Compound, System, Method, Remark, Result
O interstitial at the asymmetric Σ17 (1 -5 5)/(-7 -1 1) grain boundary in bcc Mo (misorientation 61.9°), "site ranked 26 of 60 from the most stable by a learned potential, 0.71 solute atoms per nm²", r²SCAN + Landauer transport, this method missed its lab check on pure metals' clean boundaries, specific resistance added to the clean boundary's 0.073 fΩ m²; specific resistance 1.03 fΩ m²; mean electron reflection probability (incident from the (1 -5 5) grain) 54.0 %; mean electron reflection probability (incident from the (-7 -1 1) grain) 56.5 %; Landauer conductance per area 0.5385 ×10¹⁵ S/m²
adsorbed tantalum cluster of 2 atoms on clean GaAs(110), "lowest form found, including any reaction with the surface", DFT (PBEsol), "the same calculation in r2SCAN+rVV10 missed its lab check; may include a change of the surface itself; it reacts with the surface, and a lower structure may well be missing", binding energy per atom against isolated adatoms (positive if bound) 1.11 eV; energy per atom relative to the bulk metal 1.81 eV; binding energy per atom against free atoms (positive if bound) 7.12 eV
fifth transition state in the aqueous cleavage of the Si-N bond of Si(NH2)3-NH2 (a cluster model of silicon nitride) by H3PO4 with H3O⁺, "3 further explicit waters, etchant at 1 mol/L, its parts already together, associative path; at this point: Si-N breaks", B3LYP-D4/C-PCM, -, Si-N distance (bond to the leaving group) 2.966 Å; magnitude of the imaginary frequency 121 cm-1
gaseous ZrCpH3⁻, "doublet, anion of: (cyclopentadienyl)trihydridozirconium", ωB97X-D3(BJ), -, lowest Hirshfeld spin population on one lone H on the central Zr 0.01; highest Hirshfeld spin population on one lone H on the central Zr 0.02
reaction Ru(acac)* → Ru* + acac* on Ru(10-15), acac: acetylacetonate, optB88-vdW//rev-vdW-DF2, the same calculation in rev-vdW-DF2 missed its lab check, activation barrier from the adsorbed reactant 0.52 eV
a regular Hf-O bond near the interface of amorphous HfO2 on amorphous InGa3Zn2O8, "3.0 Å into the amorphous HfO2 from interface 1, total charge 0, reaction: Hf-O + H2 → Hf-H + H-O", HSE06 + transition-state theory with a kT/h prefactor, one path at one site in one model; the reactants have a lower arrangement; not checked against measurements, log10 of the zero-point-corrected forward rate per second (at 125 °C) 8.8; log10 of the zero-point-corrected forward rate per second (at 400 °C) 10.7
amorphous Al₂O₃ with 7.2 OH/nm², "reaction OctPO3H2 → C8H18O3P* + H* (by O-H scission; OctPO3H2 = octylphosphonic acid), 2.22 nm² cell, gas at 10 Pa", transition-state theory on rev-vdW-DF2//r²SCAN+rVV10, this method missed its lab check on sticking probabilities; includes a surface proton's move; one patch of a glass that a learned potential made; other bonds change too; the slab has a lower form, "Arrhenius activation energy of the reaction from the adsorbed state (250 °C) 0.65 eV; log10 of the rate constant of the reaction from the adsorbed state in s⁻¹ (250 °C) 6.7; log10 of the forward rate per site in s⁻¹, ignoring the reverse reaction (250 °C) 4.2"
gaseous Pt(iPr-fmd)2, "iPr-fmd: N,N'-diisopropylformamidinato", PBE0-D3(BJ), -, dipole moment 0.35 D; HOMO energy -4.92 eV; calculated HOMO-LUMO gap 4.73 eV; zero-point energy 1140.4 kJ/mol; standard entropy at 298 K 685 J/(mol K); harmonic wavenumber of the strongest infrared band 1649 cm-1
amorphous InGaZnO₄, "O atom (bonded to 3 In and 1 Ga; 3.33 Å from the defect) at an O vacancy (charge 0; the missing O was bonded to 1 In, 2 Ga and 1 Zn; nearest metals In at 1.6 Å, Zn at 2.0 Å, Ga at 2.3 Å, Ga at 2.5 Å and Ga at 2.8 Å)", LAK on r²SCAN geometries, such values missed their lab check; a learned potential made the glass, quadrupole coupling C_Q of ¹⁷O 1.62 MHz
a-ZrO₂, "reaction Zr-O + H2 → Zr-H + H-O of one molecule with one Zr-O bond, at one 2.12 Å bond picked as typical, with the attacked Zr bonded to 7 O, and the leaving O to 3 Zr at angles of 107° and 108° to the bond", PBE0-D3(BJ) on r²SCAN+rVV10 geometries, the same calculation in r2SCAN+rVV10 missed its lab check on reaction energies; a learned potential made the glass; other bonds change too; the search is unsure in glasses with a metal; the attacked bond doesn't fully break, "reaction energy (from the free gas and the empty glass, negative if favourable) 1.43 eV"
gas-phase reaction Ca(thd)2 → Ca(thd) + thd, "thd: 2,2,6,6-tetramethyl-3,5-heptanedionato", a collision-limit estimate on ωB97M-V//PBE0-D3(BJ), not checked against measurements, log10 of an upper bound on the high-pressure rate constant in s⁻¹ (200 °C) -36.7; log10 of an upper bound on the high-pressure rate constant in s⁻¹ (300 °C) -26.5; log10 of an upper bound on the high-pressure rate constant in s⁻¹ (400 °C) -19.3
Si₂₇C₁₈O₄₅H₅₄ supercell representing low-k OSG (SiCOH) with 2 terminal methyls per 3 Si, "one NO molecule, at one cell's bottleneck, centred 1.74 Å from the nearest atom of the undisturbed glass, closest contact O to H 2.51 Å", r²SCAN on r²SCAN+rVV10 geometries, "not checked against measurements; the glass is a bond-switching model; the search can miss sites where the gas takes an electron or reacts; what the saddle joins is unconfirmed; a structure isn't fully relaxed; the top is approximate, as no saddle converged", "barrier to diffusion (highest point of the easiest path through the glass, relative to the lowest site) 0.13 eV"
gaseous Te(NMe2)(OH), name: (dimethylamido)(hydroxo)tellurium, ωB97M-V//ωB97X-D3(BJ), -, change in the cation's energy on relaxing from the neutral's geometry -0.63 eV
bond scission in adsorbed CH₃NCH₂ yielding CH₃NCH* + H* on the Ni/Si termination of NiSi(010) (Miller indices for b < a < c), -, rev-vdW-DF2, this method missed its lab check, activation barrier from the adsorbed reactant 0.94 eV; energy of the transition state relative to the gas-phase reactant -1.50 eV
interstitial H in amorphous In-Ga oxide (In:Ga = 2:1), "charge -1, as a hydroxyl whose O is bonded to In at 2.16 Å, In at 2.27 Å, In at 2.32 Å, with the next O 1.75 Å from H", r2SCAN meta-GGA, a learned potential made the glass; this method's wavenumbers just missed their lab check, harmonic O-H stretch wavenumber 3192 cm-1; O-H bond length 0.991 Å; Bader charge of H 0.60 e
uncovered (111) face of copper, "surface Cu atom (bonded to 9 Cu, and to Ge of the adsorbate; level with the adsorbate-free surface's top heavy atom) beside reacted Ge(OMe)4 (split into C3H9GeO3 (on Cu) and CH3O (on Cu)), coverage 1.14 per nm²", RPBE ΔSCF on r²SCAN+rVV10 geometries, "its lab check passed, but had no case like this; other products may be lower", "core-level Cu 2p3/2 binding energy (from the Fermi level, calibrated to one measured line) 933.10 eV; core-level Cu 2p3/2 binding-energy shift (relative to the substrate's own line) 0.29 eV"
bare Ir(111), "surface Ir atom (bonded to 9 Ir, and to 2 C of the adsorbate; 0.1 Å above the adsorbate-free surface's top heavy atom; one of 2 alike) beside intact adsorbed pyridine, coverage 0.98 per nm²", r²SCAN on r²SCAN+rVV10 geometries, -, "Bader charge of Ir (ground state) 0.04 e; Bader charge of Ir (with the core hole, counting its charge) -0.11 e"
bimolecular gas-phase exchange IrF₆ + Al(CH₃)₃ → Ir(CH₃)F₅ + Al(CH₃)₂F, -, ωB97X-D3(BJ), -, Ir-F distance (reacting bond in the first reactant) 1.83 Å; Ir-F Mayer bond order (reacting bond in the first reactant) 0.96; Hirshfeld charge on the Ir in the first reactant 0.87 e; Al-C distance (reacting bond in the second reactant) 1.96 Å; Al-C Mayer bond order (reacting bond in the second reactant) 1.05; Hirshfeld charge on the Al in the second reactant 0.59 e
substitutional N on the O site in amorphous In-Zn-O (In:Zn = 1:1), "charge -1, as a nitride ion, with N bonded to Zn at 1.98 Å, In at 2.08 Å, In at 2.14 Å, In at 2.36 Å", r2SCAN meta-GGA, a learned potential made the glass, "highest harmonic wavenumber of the defect's atoms, with the host held 662 cm-1; Bader charge of that N -1.51 e"
amorphous Si₃N₄ with 4.3 NH₂ and 4.3 NH per 100 Å² of surface, "reaction SiMe2Cl2 → SiC2H6Cl* + Cl* (SiMe2Cl2 = dichlorodimethylsilane), 1.16 nm² cell", rev-vdW-DF2//r²SCAN+rVV10, not checked against measurements; its edge-sharing tetrahedra may be unusually reactive; one patch of a glass that a learned potential made; the slab has a lower form, reaction energy (from the separated reactants to the adsorbed products) -0.79 eV
isolated neutral Al–Br atom pair, "lowest electronic state found, relative to the separate atoms", scalar-relativistic CCSD(T), not checked against measurements, interaction energy (1.8 Å apart) -1.718 eV; interaction energy (2 Å apart) -3.812 eV
reaction of TaBr₅ with SiHCl₃ to form Ta(SiCl₃)Br₄ and HBr in the gas phase, -, PBE0-D3(BJ)//ωB97X-D3(BJ), not checked against measurements, "activation enthalpy at 298 K (from separated reactants, singlet path) 118.5 kJ/mol"
isolated neutral Ni–Bi atom pair, "lowest electronic state found, classical scattering by the repulsive part of the potential, by centre-of-mass energy", scalar-relativistic MP2, "not checked against measurements; less sure, as one determinant describes the pair poorly; far from CCSD(T), as second order isn't enough", momentum-transfer cross section (at 100 eV) 4.70 Å²; momentum-transfer cross section (at 300 eV) 3.07 Å²
amorphous In-Ga mixed oxide with a molar In-to-Ga ratio of 1:1, "In atom (bonded to 5 O; to 6 O without the defect; 2.44 Å from the defect) at an O vacancy (charge +2; the missing O was bonded to 3 In; nearest metals In at 1.9 Å, In at 2.3 Å, In at 2.4 Å, In at 3.1 Å and Ga at 3.2 Å)", HSE06 on r²SCAN geometries, "such values missed their lab check, which had only other elements; a learned potential made the glass", quadrupole coupling C_Q of ¹¹⁵In -191 MHz